{"compound": "WAlS3O", "space_group": "P-1", "method": "GGA-PBEsol", "transverse elastic wave velocity in the polycrystal [km/s]": 2.923, "elastic-constant Debye temperature T_D [K]": 371.4}